First-principles data

Task: estimate the r2SCAN meta-GGA result for monoclinic Sr<sub>2</sub>O(SO<sub>4</sub>) (C2/m).
Answer: ρ 3.87 g/cm³ and cohesive energy per atom 5.08 eV/atom

Task: estimate the r2SCAN meta-GGA result for LiNi2IrO6 (R3).
Answer: ρ 7.25 g/cm³, ΔE vs. competing phases 70 meV per atom, cohesive energy per atom 4.66 eV/atom and total DOS at the Fermi energy 0.22 per eV per atom

Q: What does r²SCAN+U give for monoclinic AlRuVO<sub>5</sub> (Cc)?
A: The ρ is 5.59 g/cm³ and the ΔE vs. competing phases is 53 meV per atom.

Q: What does r2SCAN meta-GGA give for monoclinic Ba<sub>2</sub>CaY<sub>2</sub>C<sub>3</sub> (P2<sub>1</sub>/m)?
A: The ρ is 3.58 g/cm³, the ΔE vs. competing phases is 56 meV per atom, the cohesive energy per atom is 4.90 eV/atom and the total DOS at the Fermi energy is 0.46 per eV per atom.

Q: What does r2SCAN meta-GGA give for monoclinic CoSc<sub>2</sub>VN<sub>4</sub> (P2<sub>1</sub>/c)?
A: The ρ is 5.35 g/cm³, the ΔE vs. competing phases is 110 meV per atom, the cohesive energy per atom is 5.90 eV/atom and the total DOS at the Fermi energy is 0.29 per eV per atom.

Task: estimate the r2SCAN meta-GGA result for triclinic BaZnW<sub>2</sub>Te<sub>6</sub> (P-1).
Answer: ρ 6.78 g/cm³, ΔE vs. competing phases 77 meV per atom, cohesive energy per atom 3.84 eV/atom and total DOS at the Fermi energy 0.09 per eV per atom

Task: estimate the r2SCAN meta-GGA result for monoclinic PrZn<sub>3</sub>WN<sub>5</sub> (P2<sub>1</sub>).
Answer: ρ 7.21 g/cm³ and ΔE vs. competing phases 97 meV per atom

Task: estimate the r²SCAN+rVV10 result for rhombohedral Sn<sub>2</sub>SiO<sub>4</sub> (R-3).
Answer: ρ 4.61 g/cm³, ΔE vs. competing phases 168 meV per atom and cohesive energy per atom 5.28 eV/atom

Q: What does r2SCAN meta-GGA give for orthorhombic CaNiAu<sub>5</sub>As<sub>3</sub> (Pmn2<sub>1</sub>)?
A: The ρ is 11.58 g/cm³, the ΔE vs. competing phases is 65 meV per atom, the cohesive energy per atom is 3.56 eV/atom and the total DOS at the Fermi energy is 0.31 per eV per atom.

Q: What does r²SCAN+rVV10 give for triclinic CrSn<sub>3</sub>P<sub>4</sub> (P1)?
A: The ρ is 5.50 g/cm³, the ΔE vs. competing phases is 60 meV per atom, the cohesive energy per atom is 3.69 eV/atom and the total DOS at the Fermi energy is 0.26 per eV per atom.

Q: What does r²SCAN+U give for Mg2MnVO4 (I-4m2)?
A: The ρ is 4.56 g/cm³ and the ΔE vs. competing phases is 52 meV per atom.

Task: estimate the r²SCAN+rVV10 result for triclinic Sc<sub>2</sub>WTe<sub>5</sub> (P1).
Answer: ρ 6.64 g/cm³, ΔE vs. competing phases 26 meV per atom, cohesive energy per atom 4.59 eV/atom and total DOS at the Fermi energy 0.14 per eV per atom

Task: estimate the r2SCAN meta-GGA result for Y2MgPdO5 (P21/m).
Answer: ρ 5.79 g/cm³, ΔE vs. competing phases 111 meV per atom and cohesive energy per atom 5.97 eV/atom

Q: What does SCAN give for orthorhombic TiMn<sub>3</sub>Ir<sub>4</sub> (Cmmm)?
A: The ρ is 14.94 g/cm³ and the total DOS at the Fermi energy is 0.43 per eV per atom.

Q: What does r²SCAN+rVV10 give for monoclinic Au<sub>2</sub>SbI (C2/m)?
A: The ρ is 9.01 g/cm³, the ΔE vs. competing phases is 109 meV per atom, the cohesive energy per atom is 3.00 eV/atom and the total DOS at the Fermi energy is 0.32 per eV per atom.

Task: estimate the r²SCAN+rVV10 result for triclinic C<sub>8</sub>HS (P1).
Answer: ρ 1.99 g/cm³, ΔE vs. competing phases 32 meV per atom and cohesive energy per atom 6.71 eV/atom

Q: What does r2SCAN meta-GGA give for orthorhombic Sr<sub>2</sub>MnN<sub>3</sub> (Cmcm)?
A: The ρ is 4.66 g/cm³, the ΔE vs. competing phases is 93 meV per atom and the cohesive energy per atom is 4.36 eV/atom.

Task: estimate the r²SCAN+rVV10 result for tetragonal AgAu<sub>2</sub>BiO (P4/nmm).
Answer: ρ 14.01 g/cm³, ΔE vs. competing phases 208 meV per atom, cohesive energy per atom 3.52 eV/atom and total DOS at the Fermi energy 0.25 per eV per atom

Q: What does r²SCAN+rVV10 give for orthorhombic SrSc<sub>2</sub>TiS<sub>6</sub> (P2<sub>1</sub>2<sub>1</sub>2<sub>1</sub>)?
A: The ρ is 3.23 g/cm³, the ΔE vs. competing phases is 28 meV per atom and the cohesive energy per atom is 5.44 eV/atom.

Task: estimate the r²SCAN+rVV10 result for monoclinic Cu<sub>2</sub>NiWS<sub>6</sub> (P2<sub>1</sub>).
Answer: ρ 4.67 g/cm³, ΔE vs. competing phases 151 meV per atom, cohesive energy per atom 4.38 eV/atom and total DOS at the Fermi energy 0.26 per eV per atom

Task: estimate the r2SCAN meta-GGA result for hexagonal GdFe<sub>3</sub>B<sub>2</sub> (P6/mmm).
Answer: ρ 8.26 g/cm³, ΔE vs. competing phases 90 meV per atom, cohesive energy per atom 5.27 eV/atom and total DOS at the Fermi energy 0.49 per eV per atom

Task: estimate the r2SCAN meta-GGA result for orthorhombic La<sub>2</sub>MnIrN<sub>4</sub> (Pnma).
Answer: ρ 8.38 g/cm³, ΔE vs. competing phases 43 meV per atom, cohesive energy per atom 5.64 eV/atom and total DOS at the Fermi energy 0.15 per eV per atom

Task: estimate the r2SCAN meta-GGA result for orthorhombic BaCrS<sub>3</sub> (Immm).
Answer: ρ 3.64 g/cm³, ΔE vs. competing phases 190 meV per atom and cohesive energy per atom 4.21 eV/atom

Task: estimate the r2SCAN meta-GGA result for orthorhombic Nb<sub>2</sub>O<sub>3</sub> (Pbcn).
Answer: ρ 7.04 g/cm³, cohesive energy per atom 6.84 eV/atom and total DOS at the Fermi energy 0.203 per eV per atom

Task: estimate the r2SCAN meta-GGA result for tetragonal Ba<sub>3</sub>BiSnO<sub>4</sub> (P4/nmm).
Answer: ρ 6.87 g/cm³, ΔE vs. competing phases 68 meV per atom, cohesive energy per atom 4.78 eV/atom and total DOS at the Fermi energy 0.15 per eV per atom

Q: What does r²SCAN+rVV10 give for trigonal Sb<sub>2</sub>B<sub>3</sub>N<sub>3</sub>TeI (P321)?
A: The ρ is 4.46 g/cm³, the ΔE vs. competing phases is 31 meV per atom and the cohesive energy per atom is 5.18 eV/atom.

Task: estimate the r²SCAN+rVV10 result for orthorhombic Ag<sub>2</sub>InAs (Amm2).
Answer: ρ 7.72 g/cm³, ΔE vs. competing phases 123 meV per atom, cohesive energy per atom 3.07 eV/atom and total DOS at the Fermi energy 0.21 per eV per atom

Q: What does r2SCAN meta-GGA give for tetragonal FeCoAl<sub>3</sub> (P4/mmm)?
A: The ρ is 4.70 g/cm³, the ΔE vs. competing phases is 109 meV per atom, the cohesive energy per atom is 4.29 eV/atom and the total DOS at the Fermi energy is 0.35 per eV per atom.

Q: What does r2SCAN meta-GGA give for trigonal YZn<sub>4</sub>Ge<sub>2</sub> (P-3m1)?
A: The ρ is 6.04 g/cm³, the ΔE vs. competing phases is 56 meV per atom, the cohesive energy per atom is 2.84 eV/atom and the total DOS at the Fermi energy is 0.18 per eV per atom.

Q: What does r2SCAN meta-GGA give for cubic Co<sub>4</sub>Ni<sub>8</sub>Zn<sub>3</sub>Ga (Pm-3m)?
A: The ρ is 8.89 g/cm³, the ΔE vs. competing phases is 110 meV per atom, the cohesive energy per atom is 4.02 eV/atom and the total DOS at the Fermi energy is 0.51 per eV per atom.

Task: estimate the r2SCAN meta-GGA result for tetragonal CaLa<sub>3</sub>Mg<sub>5</sub> (P4/nmm).
Answer: ρ 3.51 g/cm³, ΔE vs. competing phases 17 meV per atom, cohesive energy per atom 2.61 eV/atom and total DOS at the Fermi energy 0.83 per eV per atom

Task: estimate the r2SCAN meta-GGA result for tetragonal VZn<sub>3</sub> (P4/mmm).
Answer: ρ 7.38 g/cm³, ΔE vs. competing phases -17 meV per atom, cohesive energy per atom 2.38 eV/atom and total DOS at the Fermi energy 0.40 per eV per atom